compound, symmetry, system, method, energy per atom referenced to the P3-ordered phase with 60% unlike pairs [meV/atom]
CsLaPbF6, P321, P3 order with 40% unlike pairs, r2SCAN, 7.464